Simulation summary

HSE06 predicts that Zr$_{2}$CO in R-3m has a theoretical band gap E$_{g}$ of 0.00 eV. r2SCAN gives CsRbAu$_{2}$F$_{8}$ in Imm2 (remark: doubtful) a conduction-band effective mass of 2.64 m0. PBEsol predicts that Ti4Nb7Mo in I4/mmm has a lowest zone-center optical phonon frequency (negative if imaginary) of -32.94 cm^-1. LDA predicts that K$_{2}$ZnPbO$_{4}$ in P2/m has a theoretical band gap E$_{g}$ of 1.12 eV. HSE06 predicts that Au2Al in P21/m has an electronic density of states near the Fermi level (within about 0.2 eV) of 0.183 states/eV per atom. TASK gives AgCuAl$_{2}$O$_{4}$ in P-6m2 ((0001) in-plane biaxial strain of -3.6%) a theoretical band gap E$_{g}$ of 1.53 eV. PBEsol gives RbKHgO2 in I4mm a lowest zone-center optical phonon frequency (negative if imaginary) of 64.01 cm^-1, a lattice thermal conductivity (κ$_{xx}$ + κ$_{yy}$ + κ$_{zz}$)/3 at 300 K of 1.529 W/(m·K), a phonon thermal conductivity perpendicular to the c-axis at 300 K of 1.345 W/(m·K), a κ$_{L}$ along the c axis at 300 K of 1.896 W/(m·K) and a κ$_{l}$,avg (300 K, no isotope scattering) of 1.532 W/(m·K). r2SCAN+D3(BJ) predicts that Sb$_{2}$SnSe$_{5}$ in P1 (under biaxial strain of -2.4% in the (001) plane, other dimensions fixed) has an elastic strain energy of 3.654 meV per atom and a ⟨σ$_{∥}$⟩ (tension positive) of -0.786 GPa. r2SCAN predicts that BeZn$_{3}$S$_{4}$ in P-43m has an orientationally averaged effective hole mass (harmonic average) of 0.478 m0. PET-OMAD-S (machine-learned potential) predicts that MgPd2Sb in Fm-3m has a V/N of 16.8 Å³/atom. HSE06 gives KGeO$_{6}$I in P312 a V/N of 14.8 Å³/atom. PBEsol gives Cd3ZnTe4 in R3m (remark: without LO-TO splitting) a highest Γ-point phonon frequency of 182 cm^-1. LDA predicts that HRhSe₂ in Pmn2₁ has a heat of formation of -0.27 eV per atom. MACE-MPA-0 (machine-learned potential) gives CaRhCoP2 in I-4m2 (+4.5% shear strain between [110] and [001]) (remark: without LO-TO splitting) a highest Γ-point phonon frequency of 340 cm^-1. HSE06 gives BaCu$_{2}$Al in R-3m (+2.25% strain along the [0001] axis, no transverse cell relaxation) an electronic density of states near the Fermi level (within about 0.2 eV) of 0.445 states/eV per atom, an average electron speed at the Fermi level of 6.659 10⁵ m/s, an elastic strain energy of 3.044 meV per atom and an axial stress under uniaxial loading (tensile positive) of 1.867 GPa. mBJ gives Cs$_{3}$SeO$_{4}$F in P-43m a theoretical smallest direct gap of 6.943 eV. HSE06 gives Hf$_{3}$ZrGe$_{4}$Sb$_{4}$ in I4mm (pressurized to 3 GPa) an electronic density of states near the Fermi level (within about 0.4 eV) of 0.267 states/eV per atom. PBEsol+D3 predicts that Li$_{4}$AuI$_{2}$Cl in P2/m has a conduction-band effective mass of 0.23 m0. SCAN+rVV10 gives W$_{3}$Sn in Pm-3n a V/N of 16.4 Å³/atom. HSE06 predicts that CrF$_{6}$ in R-3 (pressurized to 1 GPa) has a theoretical band gap E$_{g}$ of 3.36 eV. r2SCAN+D3(BJ)-ATM gives Zr$_{3}$O in R-3c a heat of formation of -1.55 eV per atom. PBEsol predicts that Be$_{3}$ZnS$_{3}$Se in R3m has a theoretical band gap E$_{g}$ of 1.37 eV. PBEsol gives RhPt2Sn in P4/mmm a V/N of 15.6 Å³/atom. HSE06 predicts that Ir₂PdPtO₈ in Immm has a V/N of 10.5 Å³/atom.